Calculated properties

1. AlGaNP in P3m1, #156, Sn-on-Ga substitution, on 1 of 9 sublattice sites: PBEsol substitution energy E_sub 2.20 eV
2. PtPd3Ge4 in Cmc21: PBE (remark: doubtful: it includes the strain energy of another functional's geometry) E_f -0.45 eV per atom